Relaxed structures from a DFT study of interstitial C near the interface of Al2O3 on 4H-SiC(0001)

They can include metastable forms and reference structures, such as a clean host or a free molecule. Learned potentials proposed many of the starting structures, and made any amorphous part.

A periodic cell (Al50C76H4O81Si75, charge +1, net moment 1 μB), relaxed in r2SCAN:
286
Lattice="11.0974 0 0 -0.4268 11.0892 0 0.2194 0.2714 24.2736" pbc="T T T"
C 8.152 0.878 0.167
C 10.303 3.156 0.233
C 7.287 3.812 0.208
C 4.237 4.516 0.22
C 6.447 6.733 0.241
C 0.412 8.259 0.206
C 0.053 0.186 0.337
C 5.142 1.581 0.332
C 8.659 9.01 0.284
C 5.522 9.688 0.28
C 2.183 2.389 0.413
C 1.257 5.309 0.401
C 9.424 6.049 0.435
C 3.401 7.604 0.359
C 2.568 10.533 0.415
Si 6.447 0.329 0.835
Si 8.575 2.596 0.812
Si 5.574 3.335 0.846
Si 4.705 6.261 0.801
Si 6.851 8.475 0.819
Si 7.692 5.515 0.909
Si 1.675 7.076 0.902
Si 0.843 9.943 0.929
Si 8.974 10.77 0.872
Si 3.484 1.139 1.041
Si 0.415 1.933 0.957
Si 2.603 4.123 1.032
Si 9.884 7.764 0.995
Si 3.89 9.27 1.018
Si 10.671 4.812 1.072
C 8.571 2.58 2.746
C 4.706 6.281 2.736
C 6.882 8.49 2.738
C 6.438 0.355 2.754
C 0.461 1.866 2.825
C 5.574 3.322 2.761
C 7.7 5.521 2.797
C 1.719 7.022 2.803
C 9.85 7.758 2.849
C 0.875 9.973 2.809
C 9.001 10.727 2.769
C 3.445 1.121 2.875
C 2.583 4.078 2.873
C 10.685 4.795 2.901
C 3.859 9.259 2.864
Si 1.727 0.608 3.447
Si 9.833 1.357 3.422
Si 6.862 2.082 3.384
Si 5.989 5.043 3.403
Si 3.018 5.81 3.44
Si 8.13 7.248 3.421
Si 5.16 7.995 3.396
Si 10.262 9.487 3.44
Si 7.287 10.214 3.392
Si 3.886 2.847 3.463
Si 0.88 3.571 3.494
Si 8.963 4.286 3.45
Si 0.027 6.528 3.478
Si 2.152 8.737 3.452
Si 4.318 10.967 3.457
C 1.729 0.585 5.329
C 9.838 1.333 5.317
C 6.853 2.064 5.294
C 3.874 2.815 5.343
C 8.976 4.277 5.337
C 5.993 5.024 5.303
C 3.015 5.774 5.33
C 8.129 7.236 5.313
C 5.151 7.975 5.298
C 2.152 8.715 5.333
C 10.263 9.467 5.322
C 7.281 10.193 5.292
C 4.299 10.943 5.334
C 0.883 3.545 5.362
C 0.023 6.502 5.35
Si 6.434 0.336 5.929
Si 3.441 1.081 5.945
Si 8.548 2.553 5.945
Si 5.586 3.3 5.94
Si 7.697 5.512 5.943
Si 4.725 6.252 5.941
Si 9.833 7.735 5.942
Si 6.852 8.467 5.928
Si 3.869 9.205 5.935
Si 0.874 9.944 5.946
Si 8.98 10.692 5.933
Si 0.451 1.814 5.954
Si 2.594 4.043 5.964
Si 10.687 4.772 5.963
Si 1.729 6.988 5.961
C 6.423 0.31 7.813
C 3.438 1.059 7.824
C 0.456 1.792 7.833
C 8.545 2.534 7.834
C 5.586 3.281 7.829
C 2.593 4.015 7.849
C 10.688 4.749 7.843
C 7.704 5.498 7.83
C 4.723 6.228 7.827
C 1.724 6.955 7.838
C 9.832 7.716 7.818
C 6.845 8.449 7.814
C 3.859 9.182 7.822
C 0.877 9.916 7.823
C 8.979 10.672 7.817
Si 8.117 0.801 8.447
Si 5.152 1.55 8.436
Si 10.258 3.014 8.448
Si 3.433 7.446 8.444
Si 8.547 8.94 8.444
Si 5.567 9.669 8.449
Si 2.579 10.422 8.444
Si 10.697 11.145 8.435
Si 2.167 2.285 8.463
Si 7.282 3.783 8.48
Si 4.306 4.501 8.469
Si 1.3 5.226 8.479
Si 9.41 5.993 8.459
Si 6.427 6.724 8.466
Si 0.441 8.184 8.453
C 8.099 0.774 10.346
C 5.152 1.536 10.309
C 10.25 2.98 10.324
C 9.421 5.987 10.334
C 3.415 7.41 10.325
C 0.444 8.15 10.344
C 8.538 8.928 10.327
C 5.543 9.641 10.348
C 2.573 10.41 10.341
C 10.702 11.114 10.313
C 2.176 2.264 10.378
C 7.291 3.779 10.406
C 4.311 4.471 10.372
C 1.296 5.181 10.386
C 6.427 6.709 10.357
Si 6.382 0.273 10.949
Si 3.466 1.038 10.949
Si 0.448 1.753 10.905
Si 8.545 2.494 10.915
Si 3.824 9.123 10.894
Si 0.872 9.87 10.931
Si 8.981 10.644 10.891
Si 5.595 3.237 10.98
Si 2.606 3.981 10.977
Si 10.654 4.711 10.966
Si 7.736 5.528 11.024
Si 4.724 6.211 10.957
Si 1.714 6.899 10.956
Si 9.823 7.704 10.956
Si 6.829 8.431 10.994
H 0.454 1.696 12.383
H 4.682 6.208 12.451
O 3.661 9.144 12.534
O 9.102 10.69 12.53
O 6.189 0.244 12.591
O 3.635 1.06 12.635
O 8.498 2.409 12.584
O 5.592 3.071 12.649
O 10.514 4.627 12.552
O 7.883 5.72 12.65
O 1.785 6.84 12.609
O 9.695 7.86 12.627
O 6.864 8.364 12.625
O 0.836 9.66 12.578
O 2.774 3.947 12.654
Al 4.186 10.684 13.374
Al 8.069 7.346 13.474
Al 1.991 8.408 13.618
Al 10.215 9.405 13.622
Al 9.631 1.001 13.734
Al 3.979 2.726 13.65
Al 9.383 3.959 13.706
Al 6.914 2.21 13.789
Al 2.608 5.32 13.929
O 10.374 2.54 14.219
O 10.548 11.062 14.393
O 7.98 0.791 14.473
O 8.496 9.034 14.498
O 2.701 10.08 14.52
O 7.768 3.642 14.603
Al 7.011 10.192 14.613
O 5.242 1.795 14.716
O 3.963 4.252 14.749
O 2.937 6.988 14.665
O 0.433 8.605 14.7
O 5.21 10.004 14.715
O 2.136 1.712 14.77
Al 1.184 11.082 14.796
O 1.297 4.504 14.955
Al 0.775 2.77 15.087
O 9.773 5.094 15.106
O 7.755 6.758 15.186
Al 7.963 5.028 15.731
Al 3.958 9.43 15.873
Al 0.163 5.437 15.959
Al 8.159 8.274 16.195
Al 5.007 1.288 16.367
Al 4.51 4.272 16.415
Al 2.917 7.043 16.421
O 7.124 9.778 16.376
Al 0.446 8.536 16.511
O 0.775 10.653 16.537
O 1.048 6.805 16.595
O 11.123 2.303 16.704
O 6.303 4.277 16.723
O 4.595 7.862 16.734
O 2.393 8.777 16.711
O 3.726 10.935 16.864
O 9.771 8.446 16.97
O 4.182 2.666 17.194
O 3.308 5.412 17.213
O 6.517 1.242 17.284
O 8.83 4.896 17.379
Al 0.521 0.869 17.587
O 0.336 4.657 17.608
O 7.285 7.317 17.647
Al 2.176 10.339 17.695
Al 6.968 2.96 17.806
Al 10.095 3.464 17.801
Al 6.812 10.688 17.847
Al 5.671 7.851 18.139
O 8.613 2.465 18.207
O 2.151 0.934 18.35
Al 1.911 5.068 18.319
Al 8.591 6.362 18.352
O 0.625 8.972 18.498
O 5.526 9.615 18.63
Al 3.397 2.114 18.682
O 8.151 9.548 18.683
O 10.07 11.194 18.693
Al 9.937 9.085 18.844
O 2.389 3.507 19.188
O 2.907 9.669 19.177
O 10.695 2.644 19.325
O 9.726 7.278 19.327
O 6.202 3.565 19.369
O 7.75 0.322 19.517
Al 9.379 1.318 19.461
O 1.765 6.382 19.503
Al 1.832 8.229 19.533
O 4.726 1.215 19.615
O 5.24 6.64 19.561
Al 4.375 10.476 19.678
O 8.045 5.592 19.823
C 7.713 10.042 19.874
Al 6.368 5.252 20.008
Al 1.043 2.914 20.218
Al 5.77 2.367 20.643
O 10.054 9.503 20.815
Al 9.386 6.43 20.912
O 1.43 1.371 21.016
O 2.748 7.992 21.03
Al 4.26 7.062 21.124
O 0.734 4.309 21.21
O 9.667 0.989 21.274
Al 1.559 5.982 21.402
O 4.352 10.181 21.408
Al 10.817 11.095 21.384
O 4.579 3.072 21.596
O -0.016 7.008 21.611
Al 8.379 9.348 21.553
O 7.286 2.402 21.725
O 3.379 5.607 21.668
O 1.097 9.799 21.743
O 6.464 5.253 21.823
O 8.239 7.528 21.751
O 5.625 7.934 21.876
O 9.277 4.83 22.015
Al 2.799 9.497 22.159
O 7.103 10.47 22.252
Al 8.258 1 22.441
Al 7.678 4.054 22.505
Al -0.06 8.597 22.512
Al 2.114 1.274 22.645
Al 6.826 6.874 22.583
Al 5.564 9.632 22.608
Al 3.885 4.202 22.667
Al 10.862 4.329 22.744
O 9.384 9.347 23.128
O 0.49 0.687 23.15
O 2.558 2.89 23.18
O 1.185 5.419 23.237
O 3.571 8.333 23.249
O 2.801 11.078 23.19
H 5.263 1.833 23.513
H 9.686 6.351 23.619

A periodic cell (Al50C76H4O81Si75), relaxed in r2SCAN:
286
Lattice="11.0974 0 0 -0.4268 11.0892 0 0.2194 0.2714 24.2736" pbc="T T T"
C 8.184 0.797 0.148
C 10.339 3.107 0.24
C 4.311 4.464 0.208
C 6.493 6.667 0.218
C 0.441 8.208 0.182
C 5.583 9.646 0.191
C 0.02 0.154 0.278
C 5.191 1.543 0.338
C 7.34 3.746 0.251
C 3.452 7.542 0.321
C 8.677 8.937 0.265
C 2.623 10.523 0.315
C 2.235 2.368 0.379
C 1.292 5.264 0.378
C 9.464 5.997 0.426
Si 6.495 0.283 0.813
Si 8.628 2.521 0.815
Si 4.764 6.205 0.79
Si 6.896 8.417 0.789
Si 0.86 9.937 0.807
Si 0.472 1.872 0.893
Si 5.63 3.288 0.869
Si 7.742 5.461 0.907
Si 1.701 7.034 0.871
Si 3.942 9.242 0.944
Si 9 10.701 0.896
Si 3.508 1.113 1.009
Si 2.649 4.085 0.999
Si 9.919 7.714 0.977
Si 10.709 4.761 1.06
C 6.472 0.313 2.736
C 8.612 2.533 2.742
C 4.744 6.248 2.719
C 6.908 8.454 2.714
C 0.91 9.958 2.73
C 3.481 1.091 2.845
C 0.502 1.831 2.787
C 5.613 3.288 2.769
C 2.623 4.053 2.848
C 7.739 5.489 2.792
C 1.758 6.994 2.774
C 9.886 7.725 2.834
C 3.896 9.23 2.8
C 9.019 10.68 2.781
C 10.722 4.763 2.889
Si 1.76 0.581 3.41
Si 9.879 1.318 3.403
Si 6.901 2.042 3.375
Si 3.918 2.818 3.445
Si 9.003 4.25 3.436
Si 6.028 5.015 3.397
Si 3.052 5.783 3.418
Si 8.166 7.222 3.405
Si 5.192 7.968 3.369
Si 2.182 8.722 3.398
Si 10.305 9.459 3.409
Si 7.315 10.176 3.388
Si 4.35 10.938 3.425
Si 0.917 3.535 3.464
Si 0.064 6.499 3.458
C 1.764 0.569 5.3
C 9.877 1.315 5.3
C 6.888 2.044 5.281
C 3.906 2.798 5.323
C 0.918 3.526 5.337
C 9.011 4.259 5.32
C 6.026 5.013 5.292
C 3.049 5.761 5.309
C 0.062 6.488 5.332
C 8.163 7.225 5.297
C 5.182 7.964 5.275
C 2.188 8.708 5.295
C 10.307 9.452 5.298
C 7.312 10.174 5.285
C 4.331 10.925 5.306
Si 6.465 0.319 5.917
Si 3.473 1.065 5.924
Si 0.487 1.797 5.934
Si 8.586 2.536 5.928
Si 5.619 3.285 5.922
Si 2.625 4.03 5.94
Si 10.725 4.757 5.942
Si 7.734 5.501 5.925
Si 4.756 6.245 5.925
Si 1.768 6.983 5.939
Si 9.871 7.724 5.923
Si 6.883 8.454 5.919
Si 3.901 9.195 5.918
Si 0.913 9.935 5.927
Si 9.019 10.676 5.915
C 6.454 0.31 7.799
C 3.47 1.058 7.804
C 0.489 1.789 7.816
C 8.58 2.531 7.814
C 5.619 3.284 7.807
C 2.623 4.017 7.822
C 10.723 4.749 7.821
C 7.741 5.5 7.806
C 4.755 6.238 7.811
C 1.765 6.965 7.821
C 9.868 7.719 7.798
C 6.877 8.448 7.804
C 3.895 9.189 7.812
C 0.915 9.92 7.808
C 9.014 10.671 7.799
Si 8.149 0.801 8.434
Si 5.183 1.553 8.419
Si 2.198 2.288 8.442
Si 10.292 3.014 8.433
Si 4.335 4.51 8.438
Si 9.446 5.997 8.441
Si 3.471 7.463 8.447
Si 0.477 8.193 8.438
Si 8.582 8.943 8.433
Si 2.616 10.426 8.444
Si 10.729 11.146 8.43
Si 7.32 3.789 8.454
Si 1.334 5.236 8.452
Si 6.464 6.722 8.453
Si 5.604 9.676 8.453
C 8.127 0.788 10.328
C 5.18 1.559 10.289
C 10.278 2.993 10.311
C 4.333 4.497 10.333
C 9.459 6.003 10.312
C 6.466 6.711 10.336
C 3.457 7.451 10.342
C 0.48 8.175 10.325
C 8.574 8.942 10.308
C 2.613 10.43 10.347
C 10.73 11.126 10.313
C 2.202 2.285 10.35
C 7.328 3.8 10.369
C 1.328 5.209 10.354
C 5.592 9.666 10.358
Si 3.491 1.07 10.944
Si 0.479 1.769 10.9
Si 8.565 2.507 10.89
Si 5.625 3.273 10.916
Si 2.628 4.008 10.933
Si 10.69 4.729 10.944
Si 4.763 6.229 10.945
Si 1.745 6.929 10.936
Si 9.858 7.724 10.944
Si 3.884 9.172 10.941
Si 0.908 9.889 10.939
Si 9 10.657 10.896
Si 6.413 0.306 10.966
Si 7.784 5.545 11.026
Si 6.875 8.429 10.994
H 0.505 1.722 12.376
H 4.726 6.201 12.437
O 10.57 4.641 12.528
O 9.07 10.717 12.533
O 6.196 0.377 12.604
O 3.638 1.149 12.627
O 8.457 2.43 12.554
O 5.612 3.184 12.586
O 2.777 3.999 12.614
O 1.787 6.874 12.589
O 9.74 7.881 12.595
O 6.904 8.289 12.593
O 3.782 9.261 12.59
O 0.885 9.688 12.583
O 7.982 5.702 12.655
Al 4.249 10.83 13.437
Al 4.029 2.88 13.547
Al 8.096 7.393 13.541
Al 1.962 8.438 13.636
Al 9.565 1.018 13.748
Al 6.895 2.316 13.727
Al 9.355 4.05 13.656
Al 10.134 9.408 13.664
Al 2.541 5.354 13.915
O 10.328 2.581 14.163
O 10.462 11.08 14.415
O 7.96 0.994 14.585
O 5.144 1.941 14.642
O 7.729 3.725 14.56
O 8.679 8.867 14.593
O 2.682 10.093 14.562
O 3.925 4.336 14.719
O 2.844 7.015 14.656
O 0.437 8.702 14.719
Al 1.08 11.005 14.845
O 2.039 1.617 14.871
O 1.256 4.487 14.937
O 9.738 5.174 15.049
Al 0.718 2.737 15.071
O 5.106 10.5 15.103
O 7.62 6.767 15.225
Al 7.921 5.073 15.715
Al 6.685 11.126 15.736
Al 0.12 5.436 15.937
Al 3.772 9.589 15.976
Al 4.743 1.286 16.23
Al 8.151 8.324 16.195
Al 4.459 4.287 16.398
Al 2.836 7.095 16.399
Al 0.331 8.551 16.526
O 0.952 6.833 16.563
O 4.536 8.035 16.568
O 0.596 10.576 16.591
O 11.022 2.289 16.664
O 6.239 4.26 16.72
O 2.279 8.787 16.791
O 7.372 9.95 16.834
O 6.403 1.283 16.893
O 3.448 11.038 17.034
O 4.035 2.67 17.147
O 9.695 8.432 17.119
O 3.265 5.467 17.183
O 8.829 4.97 17.327
Al 0.252 0.813 17.556
O 0.335 4.629 17.567
Al 6.899 2.847 17.656
Al 10.053 3.484 17.742
O 7.227 7.397 17.685
Al 1.923 10.28 17.852
O 8.576 2.501 18.034
Al 5.574 7.978 17.982
Al 1.903 5.006 18.301
O 1.856 0.88 18.448
Al 8.511 6.363 18.367
O 9.615 11.15 18.489
Al 3.25 1.98 18.587
O 0.547 8.992 18.612
Al 7.169 10.348 18.614
O 5.549 9.632 18.716
Al 9.848 8.975 18.978
O 2.35 3.44 19.152
O 2.824 9.536 19.234
O 10.635 2.607 19.277
O 6.243 3.248 19.331
Al 9.208 1.396 19.421
O 5.226 5.741 19.447
O 9.754 7.135 19.352
O 1.759 6.303 19.499
C 4.767 6.946 19.542
O 7.39 0.783 19.571
O 4.54 1.066 19.576
Al 1.754 8.109 19.564
O 8.113 9.24 19.563
Al 4.275 10.371 19.635
O 8.079 5.432 19.812
Al 6.52 4.798 20.085
Al 0.999 2.855 20.187
Al 6.032 1.894 20.451
Al 9.417 6.263 20.913
O 10.146 9.515 20.878
O 9.697 0.967 21.134
O 1.594 1.422 21.097
O 0.719 4.259 21.187
O 2.386 7.906 21.217
Al 1.529 5.949 21.437
Al 8.442 9.154 21.364
O 4.336 10.009 21.368
Al 4.036 7.182 21.466
O 4.524 2.606 21.612
O 11.022 6.933 21.633
Al -0.189 11.176 21.56
O 3.377 5.528 21.75
O 8.248 7.362 21.704
O 7.322 2.277 21.801
O 6.485 5.016 21.875
O 5.689 7.823 21.865
O 9.292 4.685 22.03
O 1.07 9.902 21.98
O 7.191 10.33 21.956
Al 3.076 1.564 22.12
Al 2.74 9.503 22.225
Al 8.403 0.863 22.4
Al -0.087 8.573 22.492
Al 5.671 9.552 22.51
Al 7.74 3.883 22.583
Al 4.032 4.122 22.638
Al 6.855 6.717 22.556
Al 10.894 4.22 22.745
O 9.33 9.187 23.107
O 2.969 11.152 23.092
O 11.067 0.674 23.173
O 2.653 2.911 23.183
O 1.165 5.368 23.233
O 3.615 8.202 23.163
H 5.388 1.814 23.519
H 9.73 6.3 23.611

A periodic cell (Al50C76H4O81Si75, charge -2), relaxed in r2SCAN:
286
Lattice="11.0974 0 0 -0.4268 11.0892 0 0.2194 0.2714 24.2736" pbc="T T T"
C 8.169 0.789 0.132
C 10.319 3.11 0.248
C 7.315 3.748 0.218
C 4.294 4.465 0.212
C 6.461 6.678 0.187
C 0.424 8.208 0.188
C 5.58 9.648 0.216
C 0.02 0.154 0.29
C 5.179 1.545 0.346
C 3.442 7.577 0.326
C 8.667 8.937 0.257
C 2.611 10.536 0.309
C 2.223 2.373 0.379
C 1.276 5.267 0.384
C 9.446 5.997 0.421
Si 6.484 0.277 0.807
Si 8.607 2.522 0.786
Si 4.737 6.219 0.765
Si 1.696 7.047 0.844
Si 6.881 8.425 0.773
Si 0.863 9.935 0.8
Si 0.461 1.877 0.889
Si 5.612 3.293 0.86
Si 7.717 5.468 0.869
Si 3.922 9.261 0.943
Si 8.992 10.702 0.879
Si 3.493 1.117 1.006
Si 2.637 4.09 0.992
Si 9.909 7.716 0.967
Si 10.696 4.766 1.056
C 6.469 0.324 2.741
C 8.601 2.541 2.731
C 4.736 6.26 2.713
C 6.907 8.458 2.712
C 0.909 9.964 2.735
C 3.476 1.1 2.85
C 0.497 1.841 2.79
C 5.607 3.297 2.768
C 2.617 4.062 2.85
C 7.729 5.497 2.773
C 1.759 7.004 2.766
C 9.882 7.732 2.832
C 3.894 9.251 2.815
C 9.017 10.688 2.775
C 10.716 4.772 2.891
Si 1.756 0.588 3.408
Si 9.874 1.328 3.392
Si 6.896 2.053 3.368
Si 3.913 2.828 3.44
Si 8.995 4.261 3.421
Si 6.02 5.028 3.383
Si 3.048 5.794 3.409
Si 0.066 6.51 3.447
Si 8.162 7.228 3.393
Si 5.186 7.982 3.36
Si 2.184 8.732 3.396
Si 10.305 9.467 3.401
Si 7.313 10.184 3.378
Si 4.348 10.95 3.428
Si 0.913 3.545 3.461
C 1.766 0.581 5.304
C 9.879 1.328 5.296
C 6.891 2.059 5.28
C 3.907 2.811 5.325
C 0.92 3.539 5.339
C 9.012 4.273 5.313
C 6.027 5.028 5.286
C 3.051 5.774 5.308
C 0.067 6.501 5.329
C 8.167 7.235 5.292
C 5.184 7.978 5.274
C 2.191 8.719 5.3
C 10.31 9.464 5.297
C 7.316 10.187 5.282
C 4.335 10.942 5.314
Si 6.471 0.334 5.912
Si 3.475 1.078 5.926
Si 0.489 1.809 5.934
Si 8.59 2.55 5.921
Si 5.622 3.301 5.916
Si 2.627 4.045 5.939
Si 10.728 4.771 5.938
Si 7.737 5.514 5.917
Si 4.758 6.26 5.92
Si 1.772 6.995 5.94
Si 9.876 7.736 5.918
Si 6.888 8.466 5.911
Si 3.905 9.21 5.918
Si 0.917 9.946 5.928
Si 9.023 10.689 5.911
C 6.466 0.33 7.794
C 3.477 1.073 7.81
C 0.498 1.803 7.819
C 8.592 2.549 7.809
C 5.627 3.301 7.803
C 2.63 4.034 7.825
C 10.733 4.765 7.821
C 7.749 5.517 7.799
C 4.761 6.255 7.809
C 1.775 6.98 7.826
C 9.879 7.734 7.797
C 6.888 8.465 7.797
C 3.905 9.207 7.816
C 0.924 9.934 7.813
C 9.026 10.687 7.799
Si 8.163 0.819 8.431
Si 5.193 1.57 8.416
Si 2.208 2.306 8.447
Si 10.303 3.031 8.434
Si 7.332 3.806 8.447
Si 4.343 4.529 8.438
Si 9.454 6.013 8.439
Si 6.472 6.741 8.447
Si 0.488 8.207 8.446
Si 8.593 8.959 8.431
Si 5.619 9.695 8.447
Si 10.742 11.159 8.439
Si 1.343 5.255 8.463
Si 3.481 7.482 8.456
Si 2.623 10.441 8.456
C 8.149 0.811 10.322
C 5.195 1.58 10.284
C 10.296 3.011 10.313
C 4.347 4.519 10.331
C 9.47 6.019 10.309
C 6.478 6.735 10.325
C 0.494 8.186 10.332
C 8.592 8.96 10.306
C 5.62 9.694 10.341
C 10.75 11.138 10.324
C 2.219 2.307 10.356
C 7.346 3.821 10.356
C 1.343 5.232 10.37
C 3.475 7.478 10.353
C 2.624 10.448 10.366
Si 0.497 1.785 10.906
Si 8.582 2.53 10.896
Si 5.647 3.296 10.904
Si 4.782 6.252 10.947
Si 9.87 7.737 10.949
Si 9.018 10.674 10.904
Si 6.439 0.333 10.957
Si 3.509 1.092 10.952
Si 2.644 4.031 10.95
Si 10.7 4.748 10.953
Si 7.791 5.569 11.021
Si 1.767 6.954 10.966
Si 6.892 8.451 10.99
Si 3.92 9.203 10.95
Si 0.92 9.89 10.975
H 0.532 1.74 12.38
H 4.76 6.222 12.435
O 10.563 4.659 12.535
O 9.082 10.726 12.536
O 6.238 0.426 12.593
O 3.673 1.186 12.633
O 8.477 2.454 12.551
O 5.653 3.22 12.566
O 2.807 4.021 12.623
O 7.959 5.742 12.639
O 1.822 6.899 12.616
O 9.751 7.877 12.596
O 6.923 8.318 12.587
O 3.903 9.322 12.58
O 0.872 9.649 12.611
Al 4.293 10.87 13.423
Al 4.094 2.928 13.535
Al 8.095 7.4 13.55
Al 6.929 2.333 13.734
Al 9.411 4.023 13.701
Al 10.167 9.37 13.699
Al 9.597 0.987 13.774
Al 1.923 8.368 13.763
Al 2.578 5.341 14.009
O 10.373 2.548 14.152
O 10.485 11.043 14.429
O 2.662 10.059 14.54
O 7.988 1.002 14.584
O 5.204 2.011 14.635
O 7.772 3.735 14.562
O 8.694 8.855 14.599
O 3.981 4.343 14.707
O 2.822 6.983 14.763
O 0.416 8.632 14.784
O 2.036 1.587 14.922
Al 1.089 10.985 14.917
O 1.277 4.452 14.951
Al 0.728 2.716 15.124
O 9.795 5.134 15.095
O 5.087 10.635 15.111
O 7.667 6.748 15.22
Al 7.96 5.067 15.742
Al 6.718 11.157 15.763
Al 0.181 5.423 15.994
Al 3.769 9.628 15.953
Al 4.786 1.268 16.201
Al 8.178 8.315 16.219
Al 4.475 4.243 16.404
O 4.67 8.147 16.353
Al 3.009 7.102 16.577
Al 0.38 8.483 16.628
O 0.57 10.528 16.635
O 10.974 2.248 16.672
O 6.256 4.27 16.731
O 1.019 6.795 16.66
O 2.341 8.806 16.794
O 7.449 9.969 16.8
O 6.437 1.313 16.895
O 3.416 11.074 17.008
O 4.054 2.634 17.121
O 3.242 5.326 17.124
O 9.716 8.365 17.167
O 8.831 4.981 17.36
Al 0.205 0.778 17.58
O 0.365 4.557 17.569
Al 6.882 2.871 17.707
O 7.196 7.415 17.655
Al 10.056 3.476 17.776
Al 5.536 8.045 17.908
Al 1.917 10.256 17.898
O 8.556 2.554 18.099
Al 1.934 4.951 18.334
O 1.814 0.862 18.45
Al 8.414 6.349 18.395
O 9.507 11.197 18.467
Al 3.251 1.925 18.55
O 0.65 8.822 18.613
O 5.628 9.717 18.631
Al 7.3 10.355 18.605
C 4.131 7.278 18.975
Al 9.949 8.773 19.051
O 2.359 3.368 19.16
O 10.629 2.592 19.314
O 6.164 3.294 19.339
O 2.83 9.642 19.286
O 9.724 6.993 19.386
Al 2.168 7.889 19.381
O 4.561 1.069 19.538
Al 9.185 1.42 19.465
O 7.402 0.79 19.59
O 4.774 5.809 19.564
O 1.609 6.125 19.598
O 8.172 9.177 19.555
Al 4.349 10.37 19.613
O 7.82 5.519 19.82
Al 6.21 4.94 19.997
Al 1.012 2.815 20.208
Al 5.985 1.914 20.443
Al 4.105 6.921 20.917
O 10.157 9.434 20.889
Al 9.33 6.224 20.956
O 1.592 1.368 21.101
O 9.668 0.889 21.166
O 0.695 4.174 21.247
O 2.448 7.801 21.223
Al 1.498 5.932 21.442
Al 8.414 9.122 21.369
O 4.349 10.061 21.35
O 4.508 2.572 21.617
Al -0.176 11.131 21.583
O 3.333 5.474 21.743
O 10.937 6.864 21.708
O 8.176 7.341 21.748
O 5.533 7.696 21.75
O 7.271 2.231 21.803
O 6.334 4.966 21.857
O 9.218 4.642 21.995
O 1.076 9.853 22.003
O 7.116 10.227 21.974
Al 3.067 1.525 22.129
Al 2.76 9.425 22.102
Al 8.31 0.787 22.372
Al 7.645 3.863 22.52
Al 6.727 6.681 22.505
Al -0.088 8.53 22.464
Al 5.525 9.414 22.538
Al 4.033 4.115 22.617
Al 10.846 4.212 22.743
O 9.33 9.198 23.104
O 2.953 11.129 23.102
O 11.138 0.697 23.181
O 2.661 2.887 23.192
O 1.138 5.346 23.253
O 3.737 8.481 23.264
H 5.368 1.808 23.526
H 9.734 6.309 23.608
